Calculated properties

Compound; System; Functional; Remark; Result
cation-anion co-doped HfO2 (V on 12.5% of metal sites, N on 6.25% of anion sites) in the antipolar orthorhombic Pbca phase; stress-free, one quasi-random Hf28V4O60N4 cell; HSE06 on r2SCAN+rVV10 geometries; not checked against measurements; ΔE relative to the polar Pca2_1 phase 41.0 meV per formula unit
isolated neutral Fe–Lu atom pair; lowest electronic state found, relative to the separate atoms; scalar-relativistic PBE0; not checked against measurements; "E_int at R = 1.3 Å 23.38 eV; E_int at R = 1.4 Å 13.22 eV; E_int at R = 1.5 Å 7.394 eV; E_int at R = 1.6 Å 4.076 eV; E_int at R = 1.8 Å 0.707 eV; E_int at R = 2 Å -0.352 eV"
bilayer of a-Al2O3 on top of a-InGa3Zn2O8; "O atom (bonded to 1 H at 0.96 Å, 1 Al at 1.88 Å and 1 Ga at 1.97 Å; bonded to the added H; 0.4 Å into the amorphous Al2O3 from the interface) at an O vacancy with added 2 H (charge +2; 0.9 Å into the amorphous InGa3Zn2O8 from the interface) in a stack"; r2SCAN ΔSCF on HSE06 geometries; "atoms' shifts narrowly missed their lab check; one small model of the interface; includes a wider rearrangement of the stack"; O 1s binding energy shift with respect to the same atom without the defect 1.45 eV
zinc-blende ZnS(110), with one H2S for each top Zn, a third of them split into SH and H; "C atom (in C6H18HfN3; bonded to 3 H and N; one of 6 alike) of the adsorbed product of the step S-H* + Hf(NMe2)4 → S-Hf(NMe2)3* + HNMe2, coverage 0.82 per nm²"; HSE06 ΔSCF on r2SCAN+rVV10 geometries; "not checked against measurements; the surface is metastable, as it has a lower form; the product may have lower forms"; C 1s CLS vs. the C site with one N and 3 H as bonded neighbours in gas-phase TDMAHf -0.78 eV